α-cristobalite SiO2(101) surface with 4.9 single silanol groups per nm², band of the antisymmetric Si-O stretch of O bonded to two Si (one mode per cell) at the reacting site after the step O-H* + SiMe3(NC4H8) → O-SiMe2(NC4H8)* + CH4, computational cell 1.6 nm² in area; DFT-PBEsol (remark: the product may have lower forms); avg. bond length (stretching bonds) 1.630 Å